First-principles data

compound, space group, system, theory, remark, result
Ga0.4375Al0.5625N–In0.3125Al0.625Ga0.0625N heterointerface on a (0001) GaN substrate, -, -, HSE06 + spin-orbit coupling, this method failed a lab check: barrier for holes, valence band discontinuity ΔEv (positive if higher in the first layer) -0.185 eV
Y6Ni2S, P2_1/c, -, r2SCAN, -, Ni-site Vzz 5.97 ×10²¹ V/m²; (Vxx − Vyy)/Vzz at the Ni site 0.83; magnitude of the Ni quadrupole coupling constant 23.4 MHz; frequency of the uppermost Ni NQR line 13.0 MHz; S-site Vzz -1.08 ×10²¹ V/m²; (Vxx − Vyy)/Vzz at the S site 0.17
BiTeSe3, P2_1/m, n-type carriers, HSE06 + spin-orbit coupling, -, "S (600 K, doping 1e+18 cm⁻³) 1 uV/K; S (600 K, doping 1e+19 cm⁻³) 1 uV/K; S (600 K, doping 1e+20 cm⁻³) 0 uV/K; S (600 K, doping 1e+21 cm⁻³) -3 uV/K"
SrMnSbF, P4/nmm, -, r2SCAN, -, antiferromagnetic ordering temperature 147 K; T_ord (mean field) 746 K; width of the magnon spectrum 86 meV; maximum magnon propagation speed 23 km s⁻¹
Si, Ia-3, at 300 K, r2SCAN, "metallic, and in good metals electrons carry most of the heat; the lattice part leaves out scattering by electrons, so may be too high", lattice thermal conductivity κL for 100 nm grains 14 W m⁻¹ K⁻¹; percentage of the inverse lifetime of heat-carrying phonons due to four-phonon collisions 6
Ba2Ca2BiAsO, I4mm, -, HSE06 + spin-orbit coupling, -, intrinsic Saa(300 K) 0 uV/K
V2GeC, P63/mmc, -, r²SCAN0, -, formation energy per atom -0.57 eV per atom
ScIr5Al4, P4/mmm, -, r2SCAN, -, energy of the lowest plasmon mode 21.91 eV; hyperbolic window width 0.00 eV
Ca2BiVO6, Cmc2_1, Bi antisite on the Ca site (Bi_Ca), DD-RSH-CAM, -, donor level (+/0) above Ev 2.91 eV; donor level (+/0) below Ec 2.56 eV; acceptor level (0/−) above Ev 5.33 eV; acceptor level (0/−) below Ec 0.15 eV
amorphous Sb0.07Se0.93, -, -, r2SCAN, -, zero-frequency dielectric constant 8.787
Sr3ZnPtO6, R-3c, Zn-site vacancy (VZn), DD-RSH-CAM, further charges may be stable, donor level (+/0) above Ev 0.69 eV; donor level (+/0) below Ec 4.99 eV
La2Co3, Cmce, -, r²SCAN + spin-orbit coupling, -, MAE per unit volume 0.30 MJ/m³; magnetic anisotropy ΔE 0.062 meV per magnetic atom
LaVGe3, P6_3/mmc, -, r²SCAN + spin-orbit coupling, -, MAE per unit volume 0.055 MJ/m³; magnetic anisotropy ΔE 0.034 meV per magnetic atom
La6IrIn2, P-62m, -, r2SCAN, -, Ir-site Vzz 35.4 ×10²¹ V/m²; (Vxx − Vyy)/Vzz at the Ir site 0.03; magnitude of the Ir quadrupole coupling constant 699 MHz; frequency of the uppermost Ir NQR line 350 MHz
MgCd4Te5, I-4m2, -, r²SCAN+rVV10, -, one-dimensional r.m.s. amplitude of vibration of magnesium atoms at 298 K 0.152 angstrom; one-dimensional r.m.s. amplitude of vibration of cadmium atoms at 298 K 0.163 angstrom; one-dimensional r.m.s. amplitude of vibration of tellurium atoms at 298 K 0.142 angstrom
Mo2Ir2PtB5, Imm2, 193Ir Mössbauer effect, r2SCAN, -, Ir quadrupole splitting 2.19 mm/s; Ir-site Vzz 12.9 ×10²¹ V/m²; (Vxx − Vyy)/Vzz at the Ir site 0.78
Ti4Zn3In, P4/mmm, -, r2SCAN, -, antiferromagnetic ordering temperature 199 K; Curie-Weiss temperature θCW 288 K; maximum magnon propagation speed 18 km s⁻¹
defect chalcopyrite zinc thiogallate, -, "Ga-site vacancy (VGa), crystallographic site 2b, atomic coordinates (0, 0, 0.5)", HSE06, further charges may be stable, transition level (+/−) above Ev 1.67 eV; transition level (+/−) below Ec 1.87 eV
Sc4Rh3Ir, I4/mmm, -, r2SCAN, -, Ir-site Vzz -0.75 ×10²¹ V/m²; (Vxx − Vyy)/Vzz at the Ir site 0.00
C32H16Cl2N8Sn, P-1, -, r²SCAN+rVV10 shifted to the HSE06 gap, -, coefficient of direct absorption for 589 nm light 0.00 per μm; maximum theoretical PV efficiency for a 0.5-micrometer-thick absorber (direct absorption only) 21.7 %
La5Au2N2, Ima2, -, r²SCAN+rVV10, -, Au-site Vzz 17.8 ×10²¹ V/m²; (Vxx − Vyy)/Vzz at the Au site 0.77; magnitude of the Au quadrupole coupling constant 236 MHz; frequency of the uppermost Au NQR line 129 MHz
Zr5Fe4Ir, P4/mmm, -, r2SCAN, -, Ir-site Vzz -12.9 ×10²¹ V/m²; (Vxx − Vyy)/Vzz at the Ir site 0.00; magnitude of the Ir quadrupole coupling constant 254 MHz; frequency of the uppermost Ir NQR line 127 MHz
Ruddlesden–Popper Ba3Sn2O7, -, "La on the Ba site (LaBa), 4e site at (0, 0, 0.19), most favorable growth conditions for the defect", r²SCAN with HSE06 band edges, further charges may be stable, formation energy E_f of the defect with charge +1 for a Fermi level at the top of the valence band -2.59 eV; formation energy E_f of the defect with charge 0 for a Fermi level at the top of the valence band 0.93 eV
K2CuAuI6, I4/mmm, 197Au Mössbauer effect, r²SCAN+rVV10, -, Au quadrupole splitting 0.84 mm/s; Au-site Vzz 7.91 ×10²¹ V/m²; (Vxx − Vyy)/Vzz at the Au site 0.00